| formula | symmetry | functional | magnetic moment [Bohr magnetons per atom] |
|---|---|---|---|
| CsCl-type LiAg | Pm-3m | r2SCAN | 0.00 |
| TiCu4S4 | #121 | HSE06 | 0.00 |